Computed values

Within r2SCAN, Co2GeSi2 (P-3m1) is found to have a computed band gap of 0.00 eV.
Ti2NaO4 (Imma) was studied in r2SCAN, where its enthalpy of formation equals -2.94 eV/atom.
Within r2SCAN+U, Li2V2O9S (Fmm2) (no spin) is found to have an enthalpy of formation of -2.13 eV/atom.
Y2GeI2 (R-3m) was studied in r2SCAN+D4, where its vacuum level offset ΔE_vac between the two sides of an isolated layer equals 0.00 eV.
Within PBE, CoRuF6 (P312) is found to have a mass density of 3.30 g cm⁻³ and a cohesive energy per atom of 4.02 eV/atom.
Ga3Ir5Nb5As2 (I-4m2) was studied in r2SCAN, where its cell volume per atom equals 18.0 Å3/atom.
Within PBE, TaAlO4 (Pnc2) is found to have a mass density of 7.25 g cm⁻³, a signed distance to the hull of all other phases (positive above) of 57 meV per atom and a cohesive energy per atom of 6.88 eV/atom. In experiments on TaAlO4 (alumotantite, Pbcn), the density is 7.47 g/cm³.
SnPbS2 (Pmn2_1) was studied in HSE06, where its computed minimum direct band gap equals 0.24 eV.